Computed values

DFT-PBEsol run on CoSe [P63/mmc], at 6 GPa finished: change in volume = -3.461 %
DFT-PBEsol run on Ti2MoN3 [I4/mmm], at 16 GPa finished: change in volume = -4.431 %
DFT (r2SCAN) run on SnZrPb2O6 [P4/mmm], at 4 GPa finished: change in volume = -2.201 %
DFT-PBEsol run on AuC6 [P6/mmm], at 9 GPa finished: change in volume = -14.31 %
DFT-PBE run on PbCdS2 [P3m1], at 0.5 GPa finished: change in volume = -1.269 %
DFT-PBEsol run on Cu4LiPAs2 [P4/mmm], at 12 GPa finished: change in volume = -17.77 %
DFT-PBEsol run on SnMgN2 [P3m1], at 20 GPa finished: change in volume = -11.72 %
DFT-PBEsol run on Zr3PbBa2O9 [P4/mmm], at 2.5 GPa finished: change in volume = -1.457 %
DFT (r2SCAN) run on Ti3Lu4O12 [R-3], at 16 GPa finished: change in volume = -7.955 %
DFT-PBE run on Al3ScO6 [P-3m1], at 4 GPa finished: change in volume = -1.891 %
DFT-PBEsol run on Pb2KPCl2 [P-6m2], at 2 GPa finished: change in volume = -5.022 %
DFT (r2SCAN) run on Ag [R-3m], at 4 GPa finished: change in volume = -3.437 %
rev-vdW-DF2 run on Cu2MgO3 [P4mm], at 6 GPa finished: change in volume = -15.58 %
DFT-PBEsol run on Ga4InP5 [R3m], at 1 GPa finished: change in volume = -1.209 %
DFT-PBEsol run on WLuAs3 [R-3c], at 8 GPa finished: change in volume = -6.810 %
DFT-PBE run on Zn3Mg2O5 [R3m], at 2 GPa finished: change in volume = -1.555 %
DFT-PBE run on AlB2P2Sb [P3m1], at 10 GPa finished: change in volume = -8.038 %
DFT-PBE run on Cs2AgSbI6 [P4/mmm], at 6 GPa finished: change in volume = -19.64 %
DFT-PBEsol run on ScYAl2O6 [R32], at 3 GPa finished: change in volume = -1.420 %
DFT (r2SCAN) run on NbVSiN [R3m], at 6 GPa finished: change in volume = -3.029 %
DFT-PBE run on PbAs2Sb2O9 [I4/mmm], at 5 GPa finished: change in volume = -5.167 %
DFT-PBEsol run on Ni2PtFe9 [P4/mmm], at 10 GPa finished: change in volume = -9.376 %
PBE+D3(BJ) run on WMoS4 [P-6m2], at 2 GPa finished: change in volume = -3.270 %
DFT-PBEsol run on ZrCo2CaO6 [R32], at 3 GPa finished: change in volume = -1.353 %